First-principles data

We ran GGA-PBEsol on orthorhombic BaSrZnSb₂ (#36) and found that its bulk modulus is 35 GPa.
When cubic TiRuRhMg (#216) (using the TiRuRhIn cell parameters) is calculated with r2SCAN-L, the calculated VBM–CBM gap is 0.00 eV.
When tetragonal TaNbPdNi (#99) is calculated with AM05, the formation energy is -0.26 eV per atom.
We ran GGA-PBEsol on monoclinic Fe₉Ge (#12) (pressurized to 20 GPa) and found that its calculated VBM–CBM gap is 0.00 eV.
When tetragonal Bi₃S₃O₂ (#139) (under biaxial strain of +2.4% in the (001) plane) is calculated with r2SCAN+D3(BJ), the (001) out-of-plane strain is -1.692 %.
When Cs3H2F (Immm) is calculated with r2SCAN+D3(BJ), the formation energy is -1.16 eV per atom.
When KAgF2 (R-3m) is calculated with HSE06 hybrid DFT, the formation energy is -1.95 eV per atom.
We ran SCAN on Si2GeSn (Pmm2) (remark: doubtful: it includes the strain energy of another functional's geometry) and found that its formation energy is 0.12 eV per atom.
When orthorhombic YMnAl₂ (#63) is calculated with GGA-PBEsol, the volume is 18.3 Å^3/atom.
We ran MEAM (force field) on cubic MnFe₃ (#223) and found that its volume is 12.1 Å^3/atom.
We ran HSE06 hybrid DFT on tetragonal Li₂InGaSe₄ (#82) and found that its formation energy is -1.03 eV per atom.
When tetragonal InGaAl₂Sb₄ (#111) is calculated with r2SCAN meta-GGA, the lowest zone-centre optic mode frequency (negative when imaginary) is 49.07 cm-1.